DFT results

compound; system; functional; remark; d_Si-O (new bond, product state) [Å]
methylated a-SiO2 representing SiOCH, with surface densities of 2.8 nm⁻² for Si-CH3 and 1.4 nm⁻² for OH; reaction OH* + phenol → OPh* + H2O, 1.45 nm² cell; r²SCAN+rVV10; "one patch of a glass that a learned potential made; the slab may have a lower form"; 1.62